With r²SCAN+D3(BJ), we obtain for HfZrSnS3Se3 [Cm] (on the lattice of HfZrTiS3Se3) a median of the optical transition energies of 4.189 eV.

With rev-vdW-DF2, we obtain for monoclinic PSeCl [P21/m, #11] (at the lattice parameters of AsSeCl) a median of the optical transition energies of 3.557 eV.

With N12, we obtain for monoclinic PdTeO3 [P21/m, #11] (under biaxial strain of +2% in the (001) plane) a median of the optical transition energies of 4.600 eV.

Calculations on orthorhombic oxygen [Cmcm, #63] with r²SCAN+D3(BJ) yield a median of the optical transition energies of 2.387 eV.

With r²SCAN, we obtain for TlIF6 [R-3m] (on the lattice of CsIF6) a median of the optical transition energies of 8.262 eV.

Calculations on tetragonal CuGa4AlTe8 [P-42m, #111] (uniaxially strained by -1.5% along [001]) with Hartree-Fock yield a median of the optical transition energies of 10.14 eV.

With LAK, we obtain for Al4CO4 [Cmc21] (+2.25% shear strain between [010] and [100]) a median of the optical transition energies of 10.08 eV.

Calculations on MgSiO3 post-perovskite [Cmcm] (-2% biaxial strain in the (001) plane) with GGA-PBEsol yield a median of the optical transition energies of 13.29 eV, an elastic strain energy of 11.46 meV/atom and a half-trace of the in-plane stress tensor (compression negative) of -11.17 GPa.

Calculations on cubic SiC2N4 [Pn-3m, #224] with TASK yield a median of the optical transition energies of 7.639 eV.

Calculations on rhombohedral PbHfS3 [R-3, #148] (at the lattice parameters of BaHfS3) with r²SCAN yield a median of the optical transition energies of 4.230 eV.

With MS1, we obtain for orthorhombic indium selenide chloride [Pmmn, #59] a median of the optical transition energies of 5.522 eV.

Calculations on trigonal Li2AgF3 [P-3m1, #164] with EV93 yield a median of the optical transition energies of 9.910 eV.